First-principles data

formula & space group & system & theory & remark & result \\
\hline
monoclinic RbTmP$_{4}$O$_{12}$ & P2$_{1}$/c, no. 14 & O monovacancy, atomic position 4e: 0.16, 0.71, 0.1 & r2SCAN with HSE06 band edges & 4f levels left out & transition level above valence band (+2/+1) 1.72 eV; transition level below conduction band (+2/+1) 5.86 eV; transition level above valence band (+1/0) 2.06 eV; transition level below conduction band (+1/0) 5.51 eV; transition level above valence band (0/-1) 6.35 eV; transition level below conduction band (0/-1) 1.23 eV \\
triclinic potassium aluminum arsenide (K$_{3}$AlAs$_{2}$) & P$\bar{1}$, no. 2 & K self-interstitial & DD-RSH-CAM & - & transition level above valence band (+1/0) 1.43 eV; transition level below conduction band (+1/0) 0.18 eV \\
rhombohedral LaAlO3 & R-3c & N on O's site next to Si on Al's site & DFT (r2SCAN) & N_O–Si_Al(+5) may not be converged & transition level above valence band (+5/+4) -0.51 eV \\
cubic In$_{2}$Ge$_{2}$O$_{7}$ & Fd$\bar{3}$m, no. 227 & N substitutional on O, on the 8a site, fractional coordinates 0.12, 0.12, 0.12 & hybrid DFT (HSE06) & further charges may be stable & transition level above valence band (+1/0) 0.48 eV; transition level below conduction band (+1/0) 2.61 eV; transition level above valence band (0/-1) 0.57 eV; transition level below conduction band (0/-1) 2.52 eV \\
SrCaMgSbAs & Cmc21 & Mg vacancy & hybrid DFT (HSE06) & - & transition level above valence band (+4/+3) 0.09 eV; transition level below conduction band (+4/+3) 1.47 eV; transition level above valence band (-1/-2) 0.21 eV; transition level below conduction band (-1/-2) 1.35 eV \\
sillimanite (Al2SiO5) & Pnma & O vacancy, site 4c at 0.0 0.25 0.52 & DD-RSH-CAM & further charges may be stable & transition level above valence band (+2/0) 5.64 eV; transition level below conduction band (+2/0) 3.91 eV \\
tetragonal perovskite PbTiO$_{3}$ & - & N substitutional on O, Wyckoff position 2c at (0.5, 0, 0.35) & r2SCAN with HSE06 band edges & - & transition level above valence band (+3/+2) 0.33 eV; transition level below conduction band (+3/+2) 2.73 eV \\
ThNI & P4/nmm & Nd on Th's site & hybrid DFT (HSE06) & 4f levels left out & transition level above valence band (+3/-1) 0.78 eV; transition level below conduction band (+3/-1) 2.94 eV \\
xenotime-type ScAsO$_{4}$ & - & O monovacancy & r2SCAN with HSE06 band edges & further charges may be stable & transition level above valence band (+2/0) 2.16 eV; transition level below conduction band (+2/0) 3.84 eV \\
orthorhombic rubidium telluride (Rb$_{2}$Te$_{3}$) & Pnma, no. 62 & Se substitutional on Te, Wyckoff position 4c at (0.01, 0.25, 0.7) & hybrid DFT (HSE06) & - & transition level above valence band (0/-2) 1.36 eV; transition level below conduction band (0/-2) 0.03 eV \\
spinel Sn$_{3}$N$_{4}$ & - & Fe substitutional on Sn, 16d site (0.5, 0.5, 0.5) & hybrid DFT (HSE06) & further charges may be stable & transition level above valence band (+1/0) 0.47 eV; transition level below conduction band (+1/0) 1.17 eV; transition level above valence band (0/-1) 1.01 eV; transition level below conduction band (0/-1) 0.62 eV \\
cubic silver niobium sulfide (Ag$_{3}$NbS$_{4}$) & P$\bar{4}$3m, no. 215 & F substitutional on S & r2SCAN+rVV10 with HSE06 band edges & - & transition level above valence band (+1/0) 1.41 eV; transition level below conduction band (+1/0) 1.15 eV; transition level above valence band (0/-1) 1.84 eV; transition level below conduction band (0/-1) 0.71 eV \\